adsorbed Sc(C₂H₅)Cl₂ on Al/Sc-terminated Al₃Sc(111)
functional: rev-vdW-DF2
smallest bond length between Sc of the adsorbate and Al of the surface: 2.81 Å
shortest Sc(adsorbate)–Sc(surface) bond length: 3.55 Å
smallest bond length between C of the adsorbate and Sc of the surface: 2.58 Å
smallest bond length between H of the adsorbate and Sc of the surface: 2.24 Å
smallest bond length between Cl of the adsorbate and Sc of the surface: 2.57 Å
maximum Sc–C bond distance in the adsorbate: 2.71 Å